DFT results

r2SCAN run on monoclinic Sr5CaO6 [C2/m], -2% (010) biaxial strain finished: atomic volume = 16.3 Å3/atom
r2SCAN run on trigonal RuCu5Al4 [P3m1] finished: atomic volume = 13.3 Å3/atom
PET-OMat-S (machine-learned potential) run on monoclinic Cu4LiAl [C2/m], uniaxial [001] strain of +2% finished: atomic volume = 12.4 Å3/atom
r²SCAN-L run on HgGeTeO6 [P312] finished: atomic volume = 12.6 Å3/atom
r²SCAN+D3(BJ)-ATM run on hexagonal Ti2NbRuN4 [P-6m2] finished: atomic volume = 10.1 Å3/atom
PET-OMAD-S (machine-learned potential) run on Sc6PtSe2 [P-62m] finished: atomic volume = 19.6 Å3/atom
MACE-MPA-0 (machine-learned potential) run on ZrCoGe [Pnma] finished: atomic volume = 15.7 Å3/atom
SevenNet-0 (machine-learned potential) run on monoclinic ordered K1.75Li1.25SbO4 [P2] finished: atomic volume = 15.2 Å3/atom